Calculated properties

MoWCoNi in P4/mmm (2 + 2 superlattice) was studied in r²SCAN (remark: doubtful), where its atomic orbital magnetic moment (most magnetic element) equals 0.061 Bohr magnetons.
Fe6SiGe in Pm-3 (1 + 1 superlattice) was studied in r²SCAN, where its atomic orbital magnetic moment (most magnetic element) equals 0.062 Bohr magnetons, its Voigt-Reuss-Hill Poisson ratio ν_VRH equals 0.292, its longitudinal sound velocity vl (polycrystalline) equals 6.095 km/s, its vt (polycrystal) equals 3.302 km/s and its elastic Debye temperature θD equals 478.9 K.
Within r²SCAN, MnCoSi in P6_3/mmc (remark: doubtful) is found to have an atomic orbital magnetic moment (most magnetic element) of 0.004 Bohr magnetons.
Within r²SCAN, Mn2CoIrPt4 in P4/mmm (2 + 2 superlattice) (remark: not the ground state; doubtful) is found to have an atomic orbital magnetic moment (most magnetic element) of 0.037 Bohr magnetons.